DFT results

amorphous InGaZnO4 of low density (4.75 g/cm³), In atom (neighbours O at 2.10, 2.12, 2.13, 2.14 and 2.30 Å; H at 2.18 Å; nearest metal Zn at 2.85 Å; 2.18 Å from the defect) at an O vacancy holding two H (charge +1; as H2; the missing O was bonded to 2 In, 1 Ga and 1 Zn; nearest metals Zn at 2.2 Å, Ga at 2.3 Å, In at 2.6 Å, In at 2.6 Å and Ga at 3.2 Å) by LAK on r2SCAN geometries (remark: not checked against measurements; a learned potential made the glass; the isotropic part lacks core polarization; this form is never the stable one in HSE06) -> ¹¹⁵In isotropic hyperfine coupling constant 377 MHz, principal hyperfine parameter Aii of ¹¹⁵In (smallest in magnitude) 353 MHz, middle eigenvalue of the In-115 hyperfine matrix (ordered by magnitude) 355 MHz, ¹¹⁵In hyperfine coupling tensor principal component (largest in magnitude) 422 MHz
non-crystalline In–Ga–Zn oxide with [In]:[Ga]:[Zn] = 5:1:6, In atom (neighbours O at 2.13, 2.15, 2.15, 2.22, 2.24 and 2.26 Å; nearest metal Zn at 2.97 Å; 4.42 Å from the defect) at interstitial H (charge 0; as H on metal; nearest metals Zn at 1.7 Å, In at 2.3 Å, In at 2.5 Å, In at 3.1 Å and Zn at 3.2 Å) by HSE06 on r2SCAN geometries (remark: a learned potential made the glass; the structure isn't a minimum in HSE06; this method's Ga and In couplings were 30 to 70% too small in two measured radicals; the isotropic part lacks core polarization; this form is never the stable one in HSE06) -> ¹¹⁵In isotropic hyperfine coupling constant -28.9 MHz, principal hyperfine parameter Aii of ¹¹⁵In (smallest in magnitude) -26.2 MHz, middle eigenvalue of the In-115 hyperfine matrix (ordered by magnitude) -29.8 MHz, ¹¹⁵In hyperfine coupling tensor principal component (largest in magnitude) -30.6 MHz
non-crystalline In–Ga–Zn oxide with [In]:[Ga]:[Zn] = 2:1:2, In atom (neighbours O at 2.09, 2.12, 2.19, 2.24, 2.35 and 2.49 Å; nearest metal Zn at 2.97 Å; 4.72 Å from the defect) at an O vacancy (charge +1; the missing O was bonded to 1 In and 2 Ga; nearest metals Ga at 1.6 Å, Ga at 2.0 Å, In at 2.5 Å, Zn at 3.4 Å and Zn at 3.5 Å) by r2SCAN (remark: not checked against measurements; a learned potential made the glass; the structure isn't a minimum in HSE06; it may ionize in a larger cell; this method's Ga and In couplings were 30 to 70% too small in two measured radicals; the isotropic part lacks core polarization; this form is never the stable one in HSE06) -> ¹¹⁵In isotropic hyperfine coupling constant 51.6 MHz, principal hyperfine parameter Aii of ¹¹⁵In (smallest in magnitude) 50.8 MHz, middle eigenvalue of the In-115 hyperfine matrix (ordered by magnitude) 51.0 MHz, ¹¹⁵In hyperfine coupling tensor principal component (largest in magnitude) 53.1 MHz
non-crystalline In–Ga–Zn oxide with [In]:[Ga]:[Zn] = 3:1:1, In atom (neighbours O at 2.07, 2.17, 2.18, 2.19 and 2.40 Å; H at 1.91 Å; nearest metal Zn at 3.05 Å; 1.91 Å from the defect) at interstitial H (charge 0; as H on metal; nearest metals In at 1.9 Å, Ga at 2.0 Å, Zn at 2.4 Å, In at 3.5 Å and Zn at 3.6 Å) by r2SCAN (remark: a learned potential made the glass; the structure isn't a minimum in HSE06; this method's Ga and In couplings were 30 to 70% too small in two measured radicals; the isotropic part lacks core polarization; this form is never the stable one in HSE06) -> ¹¹⁵In isotropic hyperfine coupling constant -259 MHz, principal hyperfine parameter Aii of ¹¹⁵In (smallest in magnitude) -224 MHz, middle eigenvalue of the In-115 hyperfine matrix (ordered by magnitude) -275 MHz, ¹¹⁵In hyperfine coupling tensor principal component (largest in magnitude) -279 MHz